First-principles data

1. KSrB12 (Fm-3m): r2SCAN meta-GGA ħω_p 3.73 eV, root-mean-square Fermi velocity 7.09 ×10⁵ m/s, electrical resistivity times electron MFP 25.2 ×10⁻¹⁶ Ω m²
2. LiTlY2S4 (Cmcm): r²SCAN shifted to the HSE06 gap calculated blueshift of the absorption onset from the bandgap 0.39 eV, lowest photon energy with direct absorption coefficient α$_{dir}$ ≥ 10 μm⁻¹ 3.84 eV, direct optical absorption coefficient α at λ = 589 nm 0.00 per μm, ideal solar cell efficiency η (thickness L = 0.5 μm, direct absorption) 6.7 %
3. Ba4 Lu6 O13 (Iba2): r2SCAN meta-GGA m$_{e}$* 0.52 m₀
4. Cs3Ag2CdCl9 (P-3m1): r²SCAN+rVV10 Ag 4d partial density of states at the Fermi level per eV per Ag atom 0.57, Cd 4d partial density of states at the Fermi level per eV per Cd atom 0.023, Cl 3p partial density of states at the Fermi level per eV per Cl atom 0.24